Simulation summary

(0001) surface of fluorinated α-Al2O3, 15.3 F atoms/nm², reaction Al* + F* + Hdmae(g) → Al(dmae)* + HF(g) (dmae = 2-dimethylaminoethoxide) at a top Al atom (originally bonded to 3 O and 3 F), in-plane supercell area: 1.37 nm2 | HSE06-D3(BJ)//r2SCAN+rVV10 (remark: not checked against measurements) | ligand-uptake reaction energy -0.03 eV